Computed values

Compound, Symmetry, Functional, Remark, Result
TaGaSCl4, C2, rVV10, -, hole mass (harmonic mean over directions) 0.700 m_e; shear modulus (Hill average) 6.84 GPa; Young's modulus (Hill average) 18.29 GPa; Poisson's ratio (Hill average) 0.336
SrSiAs2, I-42d, HLE16, -, hole mass (harmonic mean over directions) 0.379 m_e
Al4Si3GeP4, Cm, hybrid DFT (HSE06), -, hole mass (harmonic mean over directions) 0.284 m_e; shear modulus (Hill average) 54.10 GPa; Young's modulus (Hill average) 135.0 GPa; highest zone-centre vibration of the computed cell 496.8 cm⁻¹; energy of mixing from AlSiP and AlGeP in the R3m structure 8.158 meV/atom; Poisson's ratio (Hill average) 0.248
Cs2Rb2AuI3, Cmmm, DFT (r2SCAN), doubtful, hole mass (harmonic mean over directions) 2.587 m_e
Li2MgSiSe3S, P1, DFT (PBEsol), -, hole mass (harmonic mean over directions) 1.048 m_e; shear modulus (Hill average) 14.22 GPa; Young's modulus (Hill average) 37.84 GPa; Poisson's ratio (Hill average) 0.330; longitudinal speed of sound in a polycrystal 4.263 km/s
MgAg2SnS4, P-42m, DFT (PBEsol), -, hole mass (harmonic mean over directions) 0.283 m_e; shear modulus (Hill average) 15.54 GPa; Young's modulus (Hill average) 42.98 GPa; elastic constant C11 72.52 GPa; elastic constant C12 55.72 GPa
In6AlAs7, R3m, DFT (r2SCAN), -, hole mass (harmonic mean over directions) 0.065 m_e
FrBiF6, R-3, DFT (PBEsol), doubtful, hole mass (harmonic mean over directions) 3.720 m_e
Cu2InBSe4, I-4, DFT (LDA), -, hole mass (harmonic mean over directions) 0.184 m_e
Zn2WMoN4, P-6m2, r2SCAN-L, -, hole mass (harmonic mean over directions) 0.779 m_e
ScWN3, P21/m, MGGAC, doubtful, hole mass (harmonic mean over directions) 2.056 m_e
Ag2InAlSeS3, P1, r2SCAN+D4, -, hole mass (harmonic mean over directions) 0.615 m_e
AlGa3O4F4, P3m1, PBEsol+D3, -, hole mass (harmonic mean over directions) 2.250 m_e
LuAlTa2O8, P2/m, HLE17, -, hole mass (harmonic mean over directions) 2.368 m_e
Zn3HgS2Se2, C2, r2SCAN+D3(BJ), -, hole mass (harmonic mean over directions) 0.286 m_e; energy of mixing from Hg2SSe and Zn2SSe in the I-42d structure 8.157 meV/atom
BeZnS2, P-4m2, DFT (LDA), -, hole mass (harmonic mean over directions) 0.421 m_e